Simulation summary

* H-phase Ti2AlN: DFT (r2SCAN) transport spin polarisation Pt (negative for minority spin) 0.00 %, lowest plasma frequency ωp along any direction 3.54 eV, largest plasma energy ħω_p along any direction 4.14 eV, ρλ 13.8 10⁻¹⁶ Ω m², best-axis ρλ product 13.6 10⁻¹⁶ Ω m², worst-axis ρλ product 14.2 10⁻¹⁶ Ω m²
* Mg3CdPo4 (space group P-43m): r2SCAN+rVV10 calculated density 5.78 g/cc, energy relative to the most stable decomposition products 3 meV atom⁻¹, crystal binding energy relative to isolated atoms 2.69 eV/atom
* strontium dialuminate (SrAl4O7) (space group C2/c): DFT (r2SCAN) static k value 7.2
* (101) Ta2Fe2SnTe surface (space group P-4m2), spin-unpolarized: r2SCAN+rVV10 (remark: may be polar) surface formation energy 2.32 J m-2